crystal & space group & case & functional & remark & result \\
\hline
tetragonal Ba2CuO6W & I4/mmm & neutral missing O atom (5-fold site), 30-atom host supercell & DFT-r2SCAN & - & total spin moment per cell 1 Bohr magnetons; largest local spin magnetic moment μ_spin 0.401 Bohr magnetons \\
monoclinic Mg2O5Te & C2/c & neutral missing Te atom, 48-atom host supercell & r2SCAN+D3(BJ) & - & total spin moment per cell 6 Bohr magnetons; largest local spin magnetic moment μ_spin 1.170 Bohr magnetons \\
monoclinic SeSr3Te2 & C2/m & P atom occupying a Se lattice site, substituted fraction x = 1/5 & DFT-PBEsol & doubtful & total spin moment per cell 0.250 Bohr magnetons; largest local spin magnetic moment μ_spin 0.060 Bohr magnetons \\
rhombohedral InO6Y3 & R-3 & Hg atom occupying an In lattice site (site 2 of 2), substituted fraction x = 1/4 & DFT (LDA) & - & total spin moment per cell 1 Bohr magnetons; largest local spin magnetic moment μ_spin 0.159 Bohr magnetons \\
orthorhombic AgSSrTe2Y & Cmcm & neutral missing Y atom, 36-atom host supercell & DFT-r2SCAN & doubtful: the cell, or its vacuum, may be too small for this result & total spin moment per cell 0.000 Bohr magnetons; largest local spin magnetic moment μ_spin 0.000 Bohr magnetons \\
tetragonal Br2Cl4K2Mn & I4/mmm & In atom occupying a Mn lattice site, substituted fraction x = 1/4 & DFT-PBEsol & doubtful: the moment doesn't fit the electron count, so bands are partly filled on this k-mesh & total spin moment per cell 9.32 Bohr magnetons; largest local spin magnetic moment μ_spin 2.820 Bohr magnetons \\
orthorhombic AgCNO & Cmcm & Fe atom occupying an Ag lattice site, substituted fraction x = 1/8 & LDA+U & - & total spin moment per cell 3 Bohr magnetons; largest local spin magnetic moment μ_spin 3.184 Bohr magnetons \\
cubic perovskite Cl3MnTl & - & Br atom occupying a Cl lattice site, substituted fraction x = 1/18 & DFT-r2SCAN & - & total spin moment per cell 0.000 Bohr magnetons; largest local spin magnetic moment μ_spin 4.486 Bohr magnetons \\
K2SrTa2O7 & I4/mmm & neutral O vacancy (site 1 of 3), 24-atom cell & HLE17 & doubtful: the moment doesn't fit the electron count, so bands are partly filled on this k-mesh & total spin moment per cell 1.25 Bohr magnetons; largest local spin magnetic moment μ_spin 0.141 Bohr magnetons \\
cubic CaO4Sr3 & Pm-3m & P atom occupying an O lattice site (next to 2 Ca and 4 Sr), substituted fraction x = 1/16 & r2SCAN+D3(BJ)-ATM & - & total spin moment per cell 1 Bohr magnetons; largest local spin magnetic moment μ_spin 0.592 Bohr magnetons \\
orthorhombic Fe25Ir2 & Immm & dopants on nearby sites & DFT-r2SCAN & doubtful & total spin moment per cell 67.49 Bohr magnetons \\
rhombohedral Gd3MgO & R-3m & Cu atom occupying a Mg lattice site, substituted fraction x = 1/6 & DFT-HSE06 & - & total spin moment per cell 0.878 Bohr magnetons; largest local spin magnetic moment μ_spin 7.135 Bohr magnetons \\